| formula | system | method | remark | result |
|---|---|---|---|---|
| unsupported 6-cation-layer Hf0.5Zr0.5O2 (001) slab cleaved from the monoclinic P21/c phase | planes alternating Hf and Zr, 2×1 in-plane supercell, unpassivated, 2 La substituting Hf plus 1 O vacancy per 53 Å² surface cell, dopants in the top cation layer at the lower-vacuum-level face of the undoped film | r²SCAN on r²SCAN+rVV10 geometries | not checked against measurements; includes a lasting rearrangement of the host | solution energy (taking up hexagonal La2O3 and giving off monoclinic HfO2) -0.788 eV per La; change on doping in the vacuum-level step (face with the higher vacuum level before doping minus face with the lower vacuum level before doping) 1.66 eV |
| a free-standing (01-12) film of 8 cation layers cut from α (corundum, R-3c) Al2O3 | indexed on a 4.8 × 4.8 × 13.0 Å cell, 2×2 cell, bare, doped with 1 La for Al per 97 Å² cell, dopants in the middle layers | r²SCAN+rVV10 | not checked against measurements | solution energy (taking up hexagonal La2O3 and giving off corundum) 4.268 eV per La; magnitude of the change on doping in the vacuum-level step 0.30 eV |
| freestanding (010)-oriented HfO2 thin film 6 cation layers thick, cut from the ferroelectric orthorhombic Pca2_1 phase | polar axis c, 2×1 cell, bare, doped with 1 La for Hf and 1 interstitial H per 53 Å² cell, dopants in the outermost cation layer at the face with the higher vacuum level before doping | LDA on r²SCAN+rVV10 geometries | not checked against measurements | solution energy (taking up hexagonal La2O3 and H2O and giving off monoclinic HfO2) -2.475 eV per La; change on doping in the vacuum-level step (face with the higher vacuum level before doping minus face with the lower vacuum level before doping) -1.88 eV |
| freestanding (111)-oriented ZrO2 thin film 6 cation layers thick, cut from the ferroelectric orthorhombic Pca2_1 phase | polar axis c, with 1 × (OH⁻ added on the positive face and H⁺ added on the negative face), doped with 1 La for Zr and 1 interstitial H per 46 Å² cell, dopants in the outermost cation layer at the polarization's positive face | LDA on r²SCAN+rVV10 geometries | not checked against measurements | solution energy (taking up hexagonal La2O3 and H2O and giving off monoclinic ZrO2) -2.404 eV per La |